Computed values

## fluorinated m-ZrO2(-111), F areal density 18.0 × 10¹⁴ cm⁻², reaction Zr(acac)* + 3 F* → Zr vacancy + ZrF3(acac)(g) at a top Zr atom (originally bonded to already come out onto the surface, 6.4 Å from its site, and has 6 F), rebuilt surface, 1.33 nm² simulation cell
RPBE//r2SCAN+rVV10 results
remark: not checked against measurements; includes a rearrangement of the surface; the surface has many rebuilt forms, and lower ones may exist; the surface is metastable, as it has a lower form
ΔE_des of the etch product: 0.49 eV

## gaseous MoCpCl(CO)3⁻, doublet, anion of: tricarbonylchloro(cyclopentadienyl)molybdenum
ωB97X-D3(BJ) results
sum of Hirshfeld atomic spin populations over the Cp ligand: 0.16
Hirshfeld spin on Cl: 0.14
lowest spin population on any one carbonyl ligand from Hirshfeld analysis: 0.09
highest Hirshfeld spin population on one carbonyl ligand: 0.16

## interstitial N in the Pt(111) subsurface, 2.1 N nm⁻², minimum-energy subsurface site no deeper than 2.15 Å
rev-vdW-DF2 results
remark: this method missed its lab check on pure metals
energy change on absorbing one nitrogen atom from NH3 gas, leaving 3/2 H2 in the gas phase (negative if energy is released): 1.69 eV
energy difference ΔE with respect to N at the surface adsorption site: 0.68 eV

## cubic IrAl in Pm-3m, No. 221, freestanding NW (wire axis ∥ [100], D = 0.96 nm), 16 atoms per unit cell, composition Al8Ir8, T = 300 K, transport along the wire axis
r²SCAN results
remark: not checked against measurements
Sharvin conductance: 7.65 G₀
Sharvin conductance per unit area: 0.826 ×10¹⁵ S/m²
ballistic conductance per unit area relative to bulk: 2.56
conductivity ratio σ/σ_bulk assuming equal, constant relaxation times: 2.22

## CH2CHC adsorbed on Si/Ti-terminated C54-TiSi2(131) (axes a < b < c)
rev-vdW-DF2 results
nearest surface Si distance from adsorbate C: 1.86 Å
nearest surface Ti distance from adsorbate C: 2.06 Å
longest C-C bond length in the adsorbate: 1.42 Å
longest intra-adsorbate C-H bond length: 1.10 Å

## Cu_Ni in FM Ni(100) (site depth 1.7 Å)
RPBE on rescaled rev-vdW-DF2 geometries results
remark: the same calculation in rev-vdW-DF2 missed its lab check on pure metals
E_sub (Cu from Cu(s), Ni to FM Ni(s)): 0.22 eV
E_segr from a like site at 5.2 Å depth to this site (negative if exothermic): 0.06 eV

## SiCl4 adsorbed on the clean InP(110) surface, molecular adsorption, coverage 0.68 nm⁻²
r2SCAN+rVV10 results
remark: at best metastable, as a reacted form is lower in r2SCAN+rVV10
sum of the net atomic Bader charges over the adsorbate: -0.01 e
vacuum-level change caused by the adsorbate: -0.34 eV

## dissociation of SiHN(C(CH3)(NCH(CH3)2))(CH(CH3)2)* into SiN(C(CH3)(NCH(CH3)2))(CH(CH3)2)* and H* on Ni-terminated δ-Ni2Si(100) (b < a < c setting)
r2SCAN+rVV10//rev-vdW-DF2 results
remark: not checked against measurements; the surface itself rearranges
reaction energy with each species adsorbed separately: 0.17 eV

## SiO2 on Si(111), Si dangling bond (backed by three Si, a centre of the Pb family) (charge +1; 1.2 Å into the Si from the interface; nearest its centre are Si at 0.0 Å, Si at 2.3 Å and Si at 2.3 Å) in a stack
PBEsol on HSE06 geometries results
remark: atoms' shifts narrowly missed their lab check; one small model of the interface
initial-state Si 2p binding energy shift due to the defect, for a single atom 4.0 Å from the defect centre: 0.38 eV
defect-induced Si 2p BE shift without final-state effects (mean of 3 atoms 4.1 Å from the defect center): 0.32 eV
initial-state O 1s binding energy shift due to the defect, for a single atom 4.1 Å from the defect centre: 0.31 eV

## FeAl6 in Cmcm, r2SCAN structure, axes b < a < c
HSE results
product of bulk resistivity and electron mean free path for current along a, with constant mean free path: 61.9 ×10⁻¹⁶ Ω m²
b-axis ρ₀λ figure of merit in the constant-mean-free-path approximation: 15.2 ×10⁻¹⁶ Ω m²
ρ₀λ product along c (constant mean free path approximation): 17.9 ×10⁻¹⁶ Ω m²
resistivity scaling figure of merit ρλ (constant-λ approximation, from orientation-averaged σ): 21.8 ×10⁻¹⁶ Ω m²

## InGaZnO4 quenched into the amorphous state at 3 K ps⁻¹, O atom (bonded to 3 In; 3.20 Å from the defect) at an O vacancy (charge 0; the missing O was bonded to 1 In and 2 Ga; nearest metals Ga at 1.5 Å, Ga at 1.7 Å, In at 2.4 Å, In at 3.2 Å and Ga at 3.6 Å)
r²SCAN results
remark: such values missed their lab check; a learned potential made the glass
C_Q (e²qQ/h) of ¹⁷O: 4.60 MHz
quadrupolar asymmetry: 0.27

## (Ca, Si)-codoped w-Al0.67Sc0.33N with Ca on 8.33% and Si on 8.33% of cation sites, cell and ions relaxed to zero stress, one Al24Sc16Si4Ca4N48 SQS cell, single ferroelectric domain
DFT-LDA results
remark: not checked against measurements
elastic stiffness C11: 274 GPa
elastic stiffness C12: 151 GPa
elastic stiffness C13: 135 GPa
elastic stiffness C33: 167 GPa
elastic stiffness C44: 93 GPa